Simulation summary

Task: estimate the r²SCAN+rVV10 result for NaGaH4 (P31c).
Answer: V_zz(Ga) 2.59 10²¹ V/m², EFG asymmetry parameter η at Ga 0.00, zero-field NQR transition frequency of Ga-69 5.36 MHz and Ga-69 QCC 10.73 MHz